Q: What does WC give for NiAgCu5 in R3m (remark: doubtful: it includes the strain energy of another functional's geometry)?
A: The enthalpy of formation is 0.1 eV/atom.

Task: estimate the v2-sregTM result for the (10-10) face of InNi2Mg in No. 194 (11.1 Å thick film).
Answer: density of electronic states g(E) within roughly 0.2 eV on either side of the Fermi level 0.714 states/eV per atom

Task: estimate the DFT (r2SCAN) result for RhLiSe2 in No. 164 (remark: doubtful: the k-mesh, or the interpolation on it, may be too coarse).
Answer: refractive index at 589 nm 3.711 and imaginary part of the refractive index at 193 nm 1.700

Task: estimate the PET-OMat-S (machine-learned potential) result for neutral Sn on the Si site (Sn_Si) (site 1 of 3) in Sn4Si3Ge5 in No. 156 (36 atoms per supercell, pure elements as reference).
Answer: defect formation enthalpy ΔHf 0.1 eV

Q: What does DFT (LDA) give for a S substitutional on P (S_P) in AsP in No. 166 (1/26 substitution)?
A: The density of electronic states g(E) within roughly 0.4 eV on either side of the Fermi level is 0.205 states/eV per atom.

Q: What does rVV10 give for a neutral In monovacancy (V_In) in ordered In0.25Ga0.75S in No. 160 (32 atoms per supercell, pure elements as reference)?
A: The defect formation enthalpy ΔHf is 2.9 eV.

Task: estimate the DFT (LDA) result for ZnPtRhSc in No. 216 (remark: doubtful: it includes the strain energy of another functional's geometry).
Answer: enthalpy of formation -0.9 eV/atom

Task: estimate the vdW-DF-C09 result for a Mn substitutional on Mo (Mn_Mo) in Pt3Mo in No. 123 (1/9 substitution).
Answer: density of electronic states g(E) within roughly 0.4 eV on either side of the Fermi level 0.829 states/eV per atom and spin polarisation of the electronic states near the Fermi level 2.21 %